Li2AgBi [Fm-3m] | DFT (LDA) | density of states within about 0.2 eV of the Fermi level 0.297 states/eV per atom | mean Fermi velocity 7.832 10⁵ m/s
TiCrC<sub>2</sub> [P4/mmm] | r2SCAN+rVV10 (remark: doubtful) | density of states within about 0.2 eV of the Fermi level 0.646 states/eV per atom | mean Fermi velocity 3.537 10⁵ m/s
CoNiB<sub>2</sub> [Amm2], +3% equibiaxial strain in (001) | DFT-r2SCAN | density of states within about 0.2 eV of the Fermi level 0.509 states/eV per atom | mean Fermi velocity 3.322 10⁵ m/s
Co2Ni2SiGe [P3m1] | DFT-PBE | density of states within about 0.2 eV of the Fermi level 0.752 states/eV per atom | spin polarisation near the Fermi level -6.96 % | largest spin moment on one atom 0.101 μB
Ti<sub>2</sub>SnO [Cmmm] | TPSS | density of states within about 0.2 eV of the Fermi level 0.385 states/eV per atom | mean Fermi velocity 3.838 10⁵ m/s
In2SbBi [P4mm] | LDA+SOC | density of states within about 0.2 eV of the Fermi level 0.229 states/eV per atom | mean Fermi velocity 5.394 10⁵ m/s
CoSb2 [Pnnm], -1% uniaxial strain along [010] | DFT-PBEsol | density of states within about 0.2 eV of the Fermi level 0.318 states/eV per atom | energy relative to the unstrained cell 1.553 meV/atom | uniaxial stress, positive in tension -2.472 GPa
cubic niobium nitride | DFT (LDA) | density of states within about 0.2 eV of the Fermi level 0.500 states/eV per atom | mean Fermi velocity 8.221 10⁵ m/s
Hf3P2S3 [P-62m], +1.2% uniaxial strain along [11-20] | r2SCAN+rVV10 | density of states within about 0.2 eV of the Fermi level 0.124 states/eV per atom
In<sub>4</sub>SrP<sub>2</sub> [R-3m], lattice parameters set to Li<sub>4</sub>SrP<sub>2</sub> values | DFT (LDA) | density of states within about 0.2 eV of the Fermi level 0.660 states/eV per atom
palladium silicide [P6<sub>3</sub>/mmc], pressure: 6 GPa | DFT-PBEsol | density of states within about 0.2 eV of the Fermi level 0.440 states/eV per atom
Bi<sub>2</sub>WTe<sub>6</sub> [R-3], pressure: 1.5 GPa | DFT-PBE | density of states within about 0.2 eV of the Fermi level 0.549 states/eV per atom
CuRu<sub>3</sub> [R-3m] | DFT-PBE | density of states within about 0.2 eV of the Fermi level 0.889 states/eV per atom
NiSi [P63/mmc], started as NiAs type | DFT-PBE | density of states within about 0.2 eV of the Fermi level 0.445 states/eV per atom | mean Fermi velocity 6.940 10⁵ m/s | energy relative to the P213 structure 2.52 meV/atom
Nb2Co3Ag [R-3m] | DFT-PBE | density of states within about 0.2 eV of the Fermi level 1.562 states/eV per atom | spin polarisation near the Fermi level -19.47 % | largest spin moment on one atom 1.312 μB
Ru<sub>7</sub>Ir<sub>3</sub> [P-6m2] | DFT-r2SCAN | density of states within about 0.2 eV of the Fermi level 0.840 states/eV per atom